Computed values

| Crystal | Symmetry | System | Method | Theoretical E_gap [eV] |
|---|---|---|---|---|
| tetragonal Sn2CaBaO6 | P4/mmm, #123 | keeping the BaCaTi2O6 lattice | HSEsol | 4.77 |
| rhombohedral AlSc3O6 | R3, #146 | - | BLYP | 4.43 |